{"compound": "Mg2CdZn2O5", "space_group": "R-3m", "method": "DFT (PBEsol)", "long-wavelength refractive index n_∞ averaged over polarisation directions": 2.146}
{"compound": "InGa3Al2N6", "space_group": "P-4m2", "method": "DFT (PBEsol)", "long-wavelength refractive index n_∞ averaged over polarisation directions": 2.432}
{"compound": "GaAl4As5", "space_group": "I-4", "method": "DFT (PBEsol)", "long-wavelength refractive index n_∞ averaged over polarisation directions": 3.191}
{"compound": "Sn6SiO8", "space_group": "F-43m", "system": "+1.12% shear strain between [110] and [001]", "method": "r2SCAN+D3(BJ)-ATM", "remark": "doubtful: the cells may differ in a second way, such as a distortion that only some of them made, so their differences needn't come from the stated change", "long-wavelength refractive index n_∞ averaged over polarisation directions": 2.221}
{"compound": "SnHfO3", "space_group": "P21/m", "method": "DFT (PBEsol)", "long-wavelength refractive index n_∞ averaged over polarisation directions": 2.519}
{"compound": "GeSSe", "space_group": "I212121", "method": "DFT (PBEsol)", "long-wavelength refractive index n_∞ averaged over polarisation directions": 2.660}
{"compound": "Ca2AgO6I", "space_group": "R3", "system": "+1.5% uniaxial strain along [1-100]", "method": "r2SCAN meta-GGA", "long-wavelength refractive index n_∞ averaged over polarisation directions": 1.940}
{"compound": "MgCd4ZnSe6", "space_group": "P3m1", "method": "DFT (PBEsol)", "remark": "doubtful: two programs disagree under PBEsol", "long-wavelength refractive index n_∞ averaged over polarisation directions": 2.660}
{"compound": "layered antiperovskite Na4OI2", "method": "DFT (PBEsol)", "long-wavelength refractive index n_∞ averaged over polarisation directions": 1.886, "optical anisotropy Δn (n_e − n_o)": 0.001}
{"compound": "Cd2GeO4", "space_group": "C2/m", "method": "DFT (PBEsol)", "remark": "doubtful: two programs disagree under PBEsol", "long-wavelength refractive index n_∞ averaged over polarisation directions": 2.469}
{"compound": "Sr3SSe2", "space_group": "P-3m1", "method": "DFT (PBEsol)", "long-wavelength refractive index n_∞ averaged over polarisation directions": 2.285, "optical anisotropy Δn (n_e − n_o)": -0.004}
{"compound": "SnHfSi2O8", "space_group": "C2/m", "method": "DFT (PBEsol)", "long-wavelength refractive index n_∞ averaged over polarisation directions": 2.049}
{"compound": "LiLuSeTe", "space_group": "P3m1", "method": "DFT (PBEsol)", "long-wavelength refractive index n_∞ averaged over polarisation directions": 2.612, "optical anisotropy Δn (n_e − n_o)": -0.496}
{"compound": "ZnGa6SiN8", "space_group": "P-42m", "method": "DFT (PBEsol)", "long-wavelength refractive index n_∞ averaged over polarisation directions": 2.433}
{"compound": "MgZnCd2Te4", "space_group": "Pm", "method": "DFT (PBEsol)", "remark": "doubtful", "long-wavelength refractive index n_∞ averaged over polarisation directions": 2.842}
{"compound": "BaTe3", "space_group": "P-421m", "method": "DFT (PBEsol)", "remark": "doubtful", "long-wavelength refractive index n_∞ averaged over polarisation directions": 4.247}
{"compound": "MgTiRhAl", "space_group": "F-43m", "method": "DFT (PBEsol)", "long-wavelength refractive index n_∞ averaged over polarisation directions": 4.861, "optical anisotropy Δn (n_e − n_o)": 0.000}
{"compound": "Rb2HgSe2", "space_group": "I4/mmm", "method": "DFT (PBEsol)", "long-wavelength refractive index n_∞ averaged over polarisation directions": 1.888}
{"compound": "LiAlTe2", "space_group": "P-3m1", "method": "DFT (PBEsol)", "long-wavelength refractive index n_∞ averaged over polarisation directions": 3.295}
{"compound": "Zn5In2S8", "space_group": "I-4m2", "method": "DFT (PBEsol)", "long-wavelength refractive index n_∞ averaged over polarisation directions": 2.526}
{"compound": "YCN2F", "space_group": "Cmcm", "method": "DFT (PBEsol)", "long-wavelength refractive index n_∞ averaged over polarisation directions": 2.060}
{"compound": "zinc-blende AlP", "system": "-1.5% biaxial strain in the (111) plane", "method": "DFT (PBEsol)", "long-wavelength refractive index n_∞ averaged over polarisation directions": 2.880, "optical anisotropy Δn (n_e − n_o)": 0.024, "experiment": "unstrained AlP (zincblende, F-43m): refractive index = 3 (at 500 nm)"}
{"compound": "Ba2ZrPtO6", "space_group": "Fm-3m", "method": "DFT (PBEsol)", "long-wavelength refractive index n_∞ averaged over polarisation directions": 2.456, "optical anisotropy Δn (n_e − n_o)": 0.000}
{"compound": "Sr2BN2I", "space_group": "R-3m", "method": "DFT (PBEsol)", "long-wavelength refractive index n_∞ averaged over polarisation directions": 2.009, "optical anisotropy Δn (n_e − n_o)": 0.091}